Computed values

Ag2HgSiS4 [I-42m, tetragonal]; r²SCAN (remark: signs depend on the cell's orientation); second-harmonic coefficient (d14): -19.9 pm/V
In2AlAs3 [I-4m2, tetragonal]; r²SCAN (remark: signs depend on the cell's orientation); second-harmonic coefficient (d31): 82.8 pm/V
Pb3Mg3(TeO6)(PO4)2 [P321, trigonal]; r²SCAN (remark: signs depend on the cell's orientation); second-harmonic coefficient (d11): -4.42 pm/V
IrAsS [Pca2_1, orthorhombic]; r²SCAN (remark: signs depend on the cell's orientation); second-harmonic coefficient (d32): -6.20 pm/V; second-harmonic coefficient (d33): -4.72 pm/V; second-harmonic coefficient (d31): -0.01 pm/V
LaGaOSe2 [Pca2_1, orthorhombic]; r²SCAN (remark: signs depend on the cell's orientation); second-harmonic coefficient (d33): -16.9 pm/V; second-harmonic coefficient (d32): 4.83 pm/V; second-harmonic coefficient (d31): 4.01 pm/V
Sr2BiVO6 [Cmc2_1, orthorhombic]; r²SCAN (remark: signs depend on the cell's orientation); second-harmonic coefficient (d33): 2.47 pm/V; second-harmonic coefficient (d31): -1.31 pm/V; second-harmonic coefficient (d32): -1.04 pm/V
afwillite (Ca3Si2O6(OH)2·2H2O); r²SCAN (remark: signs depend on the cell's orientation); second-harmonic coefficient (d11): 0.36 pm/V; second-harmonic coefficient (d12): -0.19 pm/V; second-harmonic coefficient (d13): 0.11 pm/V; second-harmonic coefficient (d33): 0.11 pm/V; second-harmonic coefficient (d32): 0.10 pm/V; second-harmonic coefficient (d31): 0.07 pm/V
half-Heusler HfIrSb [F-43m]; r²SCAN (remark: signs depend on the cell's orientation); second-harmonic coefficient (d14): -144 pm/V